Calculated properties

At the DFT-PBE level, CoPt2Cu [P-6m2] shows a net magnetization of 0.58 μB/atom.